First-principles data

cubic zinc telluride, Si interstitial (Si(i)); DD-RSH-CAM (remark: a lower state may be missing; spin-orbit coupling matters here, and is left out; the guest may have taken a host atom's site; this method missed its lab check); (0/2-) thermodynamic transition level above the valence band edge: 2.01 eV; (0/2-) thermodynamic transition level below the conduction band edge: 0.79 eV
diamond cubic silicon, Fe interstitial (Fe(i)); hybrid DFT (HSE06) (remark: a lower state may be missing; less sure for a partly filled d or f shell; this method missed its lab check); (+/0) thermodynamic transition level above the valence band edge: 0.70 eV; (+/0) thermodynamic transition level below the conduction band edge: 0.44 eV [measured: Si (Fd-3m): defect level above the valence band 0.38 eV (for Fe, donor (0/+), interstitial), defect level below the conduction band 0.78873 eV (single crystal, for Fe, donor, neutral interstitial Fe, 0/+, lowest of three series (Fe+ core in ground level), transmission and photothermal ionization)]
indium aluminum nitride InAl7N8 (space group #8), Au-for-Al substitution (AuAl), chemically ordered alloy, 4b site, 4 N neighbors, mean bond length 1.90 Å; DD-RSH-CAM (remark: spin-orbit coupling matters here, and is left out; less sure for a partly filled d or f shell; a charge may not be stable; a lower state may be missing); (2+/+) thermodynamic transition level above the valence band edge: 0.24 eV; (2+/+) thermodynamic transition level below the conduction band edge: 4.99 eV
substitutional defect Ge_W in an unsupported 2H-WSe2 sheet one monolayer thick; r2SCAN+rVV10 (remark: such values missed their lab check); (+/0) thermodynamic transition level above the valence band edge: 0.01 eV; (+/0) thermodynamic transition level below the conduction band edge: 1.69 eV; absolute (+1/0) transition level (vacuum level = 0): -5.34 eV; (0/-) thermodynamic transition level above the valence band edge: 0.90 eV; (0/-) thermodynamic transition level below the conduction band edge: 0.80 eV; absolute (0/-1) transition level (vacuum level = 0): -4.44 eV
4H-SiC (space group P63mc), O on C's site next to a vacancy of C, in its lowest form at each charge; hybrid DFT (HSE06) (remark: not checked against measurements); (+/0) thermodynamic transition level above the valence band edge: 1.77 eV; pressure derivative of the (+1/0) level position above the valence-band maximum: 4 meV/GPa; rate of change with pressure of EC − ET for the (+1/0) level: -2 meV/GPa
wurtzite beryllium oxide (space group #186), Zr-for-Be substitution (ZrBe); hybrid DFT (HSE06) (remark: less sure for a partly filled d or f shell; the host's gap may be too narrow); (2+/+) thermodynamic transition level above the valence band edge: 5.00 eV; (2+/+) thermodynamic transition level below the conduction band edge: 4.57 eV; (+/0) thermodynamic transition level above the valence band edge: 6.32 eV; (+/0) thermodynamic transition level below the conduction band edge: 3.25 eV; (2-/4-) thermodynamic transition level above the valence band edge: 8.66 eV; (2-/4-) thermodynamic transition level below the conduction band edge: 0.91 eV
Se adatom on freestanding monolayer 1T-SnSe2; r2SCAN+rVV10 (remark: one charge is never the lowest in HSE06 (negative U); such values missed their lab check); (2+/+) thermodynamic transition level above the valence band edge: 0.07 eV; (2+/+) thermodynamic transition level below the conduction band edge: 1.04 eV; absolute (+2/+1) transition level (vacuum level = 0): -6.27 eV; (+/0) thermodynamic transition level above the valence band edge: 0.13 eV; (+/0) thermodynamic transition level below the conduction band edge: 0.97 eV; absolute (+1/0) transition level (vacuum level = 0): -6.20 eV
substitutional defect Pt_Mo in an unsupported 2H-MoSe2 sheet one monolayer thick; r2SCAN+rVV10 + spin-orbit coupling (remark: such values missed their lab check); (2+/+) thermodynamic transition level above the valence band edge: -0.69 eV; (2+/+) thermodynamic transition level below the conduction band edge: 2.15 eV; absolute (+2/+1) transition level (vacuum level = 0): -6.17 eV; (-/2-) thermodynamic transition level above the valence band edge: 1.89 eV; (-/2-) thermodynamic transition level below the conduction band edge: -0.43 eV; absolute (-1/-2) transition level (vacuum level = 0): -3.59 eV
diamond (carbon), N at a substitutional site (NC), minimum-energy configuration at every charge state; DFT (r2SCAN); (+/0) thermodynamic transition level above the valence band edge: 2.80 eV; pressure derivative of the (+1/0) level position above the valence-band maximum: 11 meV/GPa; rate of change with pressure of EC − ET for the (+1/0) level: -6 meV/GPa [measured: C (diamond, Fd-3m): defect level below the conduction band 1.7 eV (for N, donor)]
zinc-blende gallium arsenide, Mn-for-Ga substitution (MnGa); hybrid DFT (HSE06) (remark: spin-orbit coupling matters here, and is left out; may be too deep; less sure for a partly filled d or f shell; this method missed its lab check); (0/-) thermodynamic transition level above the valence band edge: 0.22 eV; (0/-) thermodynamic transition level below the conduction band edge: 1.14 eV [measured: GaAs (F-43m): defect level above the valence band 113 meV (for Mn, acceptor, neutral ground state, bulk); GaAs (zinc blende, F-43m): defect level above the valence band 112.4 meV (for Mn, acceptor, Ga site, neutral acceptor hole binding energy, infrared spectroscopy and EPR)]
single N-for-O substitution in amorphous-phase InGaZnO4, O site, original bond lengths 1.91 Å (Ga) and 2.14, 2.26, 2.33 Å (In); DFT (r2SCAN) (remark: a learned potential made the glass; not checked against measurements, and a related check on crystals missed; one site in one model); (+/-) thermodynamic transition level above the valence band edge: 0.40 eV
α-quartz silica (space group #154), B interstitial (B(i)); DD-RSH-CAM (remark: a lower state may be missing; the host's gap may be too wide; this method missed its lab check); (3+/+) thermodynamic transition level above the valence band edge: 4.57 eV; (3+/+) thermodynamic transition level below the conduction band edge: 6.35 eV; (+/-) thermodynamic transition level above the valence band edge: 7.13 eV; (+/-) thermodynamic transition level below the conduction band edge: 3.80 eV; (-/2-) thermodynamic transition level above the valence band edge: 9.62 eV; (-/2-) thermodynamic transition level below the conduction band edge: 1.30 eV
CuAu-ordered AlAs2Ga, Sb-for-Al substitution (SbAl), chemically ordered alloy; hybrid DFT (HSE06); (2+/+) thermodynamic transition level above the valence band edge: 0.93 eV; (2+/+) thermodynamic transition level below the conduction band edge: 0.91 eV; (+/0) thermodynamic transition level above the valence band edge: 1.33 eV; (+/0) thermodynamic transition level below the conduction band edge: 0.52 eV
N-for-O substitution in amorphous In-Ga oxide with 3 In to every 1 Ga, O site, original bond lengths 1.95 Å (Ga) and 2.14, 2.26, 2.45 Å (In); DFT (r2SCAN) (remark: a learned potential made the glass; not checked against measurements, and a related check on crystals missed; one site in one model); (+/-) thermodynamic transition level above the valence band edge: 0.78 eV
Hf interstitial within a freestanding 1T-HfSe2 monolayer; dielectric-dependent range-separated hybrid r2SCAN (remark: such values missed their lab check); (2+/+) thermodynamic transition level above the valence band edge: 1.15 eV; (2+/+) thermodynamic transition level below the conduction band edge: 0.91 eV; absolute (+2/+1) transition level (vacuum level = 0): -5.34 eV
anatase titanium dioxide, Si interstitial (Si(i)); DD-RSH-CAM (remark: a lower state may be missing; this method missed its lab check); (4+/3+) thermodynamic transition level above the valence band edge: 4.54 eV; (4+/3+) thermodynamic transition level below the conduction band edge: 0.12 eV
titanium adatom on free-standing single-layer phosphorene; hybrid DFT (HSE06) (remark: the same atoms are lower as another defect; such values missed their lab check); (+/0) thermodynamic transition level above the valence band edge: 0.74 eV; (+/0) thermodynamic transition level below the conduction band edge: 0.85 eV; absolute (+1/0) transition level (vacuum level = 0): -4.72 eV
Ta on W's site in free-standing monolayer WSSe (Janus 2H); r2SCAN+rVV10 (remark: depends on the cell's size; such values missed their lab check); (+/0) thermodynamic transition level above the valence band edge: -0.27 eV; (+/0) thermodynamic transition level below the conduction band edge: 2.12 eV; absolute (+1/0) transition level (vacuum level = 0): -5.94 eV
cuprite (cuprous oxide), Zn-for-Cu substitution (ZnCu), minimum-energy configuration at every charge state; DD-r2SCAN (remark: not checked against measurements); (+/0) thermodynamic transition level above the valence band edge: 1.17 eV; pressure derivative of the (+1/0) level position above the valence-band maximum: -2 meV/GPa; rate of change with pressure of EC − ET for the (+1/0) level: 23 meV/GPa
interstitial Te inside the layer of free-standing monolayer GaTe; r2SCAN+rVV10 + spin-orbit coupling (remark: the same atoms are lower as another defect; one charge is never the lowest in HSE06 (negative U); such values missed their lab check); (0/-) thermodynamic transition level above the valence band edge: 2.05 eV; (0/-) thermodynamic transition level below the conduction band edge: -0.33 eV; absolute (0/-1) transition level (vacuum level = 0): -3.36 eV; (-/2-) thermodynamic transition level above the valence band edge: 1.79 eV; (-/2-) thermodynamic transition level below the conduction band edge: -0.08 eV; absolute (-1/-2) transition level (vacuum level = 0): -3.62 eV
rutile SnO2 (space group P42/mnm), S on O's site; DD-RSH-CAM (remark: an unsure finite-size correction; the host's gap may be too wide); (6+/4+) thermodynamic transition level above the valence band edge: 2.10 eV; (6+/4+) thermodynamic transition level below the conduction band edge: 2.05 eV
tetragonal barium titanate, N interstitial (N(i)); r2SCAN with HSE06 band edges (remark: the perfect host is probably unstable at 0 K; a lower state may be missing; the host's gap is unsure); (3+/2+) thermodynamic transition level above the valence band edge: 1.22 eV; (3+/2+) thermodynamic transition level below the conduction band edge: 2.09 eV; (2+/0) thermodynamic transition level above the valence band edge: 1.75 eV; (2+/0) thermodynamic transition level below the conduction band edge: 1.56 eV; (0/-) thermodynamic transition level above the valence band edge: 2.34 eV; (0/-) thermodynamic transition level below the conduction band edge: 0.96 eV
GeSi3 (space group P-4m2), Ga on Si's site, an ordered alloy, on the 2g site with 2 Si + 2 Ge neighbours at a mean 2.38 Å; DD-RSH-CAM (remark: may be too deep; this method missed its lab check); (0/-) thermodynamic transition level above the valence band edge: 0.27 eV; (0/-) thermodynamic transition level below the conduction band edge: 0.63 eV
HZO (space group #7), Si-for-Hf substitution adjacent to interstitial O (Si(Hf)–O(i)), atomically ordered alloy, global-minimum geometry for each charge state q; DFT (r2SCAN) (remark: not checked against measurements); (2+/0) thermodynamic transition level above the valence band edge: 0.43 eV; pressure derivative of the (+2/0) level position above the valence-band maximum: -15 meV/GPa; rate of change with pressure of EC − ET for the (+2/0) level: 28 meV/GPa
Zn on Sn's site in free-standing monolayer SnS (puckered); dielectric-dependent range-separated hybrid r2SCAN (remark: depends on the cell's size; the defect holds the carrier little better than the perfect sheet does; one charge is never the lowest in HSE06 (negative U); such values missed their lab check); (+/0) thermodynamic transition level above the valence band edge: 0.28 eV; (+/0) thermodynamic transition level below the conduction band edge: 2.80 eV; absolute (+1/0) transition level (vacuum level = 0): -5.39 eV
beta-gallium oxide, Si-for-O substitution (SiO), 4i Wyckoff site, 3 Ga neighbours, mean distance 1.87 Å; r2SCAN with HSE06 band edges (remark: an unsure finite-size correction; the host's gap may be too narrow); (4+/2+) thermodynamic transition level above the valence band edge: 3.16 eV; (4+/2+) thermodynamic transition level below the conduction band edge: 1.04 eV
CuAu-I ordered As2GaIn, Ga-site vacancy adjacent to a H interstitial (V(Ga)–H(i)), atomically ordered alloy, global-minimum geometry for each charge state q; DFT (r2SCAN) (remark: not checked against measurements); (0/-) thermodynamic transition level above the valence band edge: 0.00 eV; pressure derivative of the (0/-1) level position above the valence-band maximum: -1 meV/GPa; rate of change with pressure of EC − ET for the (0/-1) level: 97 meV/GPa
diamond-cubic germanium, Cd at a substitutional site (CdGe); r2SCAN with HSE06 band edges (remark: an unsure finite-size correction; spin-orbit coupling matters here, and is left out; a charge may not be stable; this method missed its lab check); (0/-) thermodynamic transition level above the valence band edge: 0.19 eV; (0/-) thermodynamic transition level below the conduction band edge: 0.57 eV; (-/2-) thermodynamic transition level above the valence band edge: 0.39 eV; (-/2-) thermodynamic transition level below the conduction band edge: 0.37 eV [measured: Ge (Fd-3m): defect level above the valence band 0.06 eV (for Cd, acceptor, first ionization level (E1)), defect level above the valence band 0.05 eV (for Cd, acceptor), defect level above the valence band 0.06 eV (for Cd, double acceptor, first ionization level)]
monoclinic hafnium oxide, H interstitial adjacent to a H interstitial (H(i)–H(i)), total spin moment of 1 μB in the +1 charge state and 0 μB in the 0 charge state, with a metastable structure in the +1 charge state; HISS (remark: one charge is never the lowest (negative U); this method missed its lab check); (+/0) thermodynamic transition level above the valence band edge: 2.00 eV; (+/0) thermodynamic transition level below the conduction band edge: 4.57 eV
β-silicon nitride (space group #176), Mg-for-Si substitution (MgSi); DD-RSH-CAM; (-/2-) thermodynamic transition level above the valence band edge: 2.18 eV; (-/2-) thermodynamic transition level below the conduction band edge: 4.71 eV
tetragonal PbTiO3 (space group P4mm), interstitial W; r2SCAN with HSE06 band edges (remark: a lower state may be missing; spin-orbit coupling matters here, and is left out; less sure for a partly filled d or f shell; an unsure finite-size correction; the host's gap is unsure; the guest may have taken a host atom's site); (6+/5+) thermodynamic transition level above the valence band edge: 1.73 eV; (6+/5+) thermodynamic transition level below the conduction band edge: 1.32 eV; (5+/3+) thermodynamic transition level above the valence band edge: 1.82 eV; (5+/3+) thermodynamic transition level below the conduction band edge: 1.24 eV
wurtzite aluminum nitride (space group #186), Co interstitial (Co(i)); DD-RSH-CAM (remark: a lower state may be missing; less sure for a partly filled d or f shell; this method missed its lab check); (2+/+) thermodynamic transition level above the valence band edge: 2.77 eV; (2+/+) thermodynamic transition level below the conduction band edge: 3.62 eV